Simulation summary

Formula; Symmetry; Case; Theory; Remark; Result
Zr substituting for Ni at the Σ5 (210)[001] symmetric tilt grain boundary in CsCl-type NiAl; -; coverage of 1 Zr per 0.37 nm² of grain boundary, strained in tension perpendicular to the boundary at 0 K without Poisson contraction, 88-site bicrystal supercell with a smallest lateral dimension of 5.7 Å and boundaries separated by 14 Å; r2SCAN; "not checked against measurements; a rearranged structure's, as it gave way in part first, so it may depend much on the loading steps; usually a few % past an instability"; peak normal stress σ_max in an ab initio tensile test 14.5 GPa
cadmium sulphide; #216; tensile axis ∥ [110], all other σ_ij = 0; PBEsol; the same calculation in r2SCAN missed its lab check; ideal strength in tension (first peak of the true stress vs. strain curve) 5.97 GPa
Σ = 5 (210) symmetric tilt boundary about [001] in fcc copper decorated with substitutional chlorine; -; coverage of 1 Cl per 0.14 nm² of grain boundary, strained in tension perpendicular to the boundary at 0 K without Poisson contraction, 30-site bicrystal supercell with a smallest lateral dimension of 3.6 Å and boundaries separated by 12 Å; r2SCAN; "not checked against measurements; a rearranged structure's, as it gave way in part first, so it may depend much on the loading steps; usually a few % past an instability"; peak normal stress σ_max in an ab initio tensile test 9.9 GPa
aluminum nitride; #216; tensile axis ∥ [110], all other σ_ij = 0; r2SCAN; this method missed its lab check; "ideal strength in tension (first peak of the true stress vs. strain curve) 33.0 GPa; normalised ideal strength σ_id/E 0.096"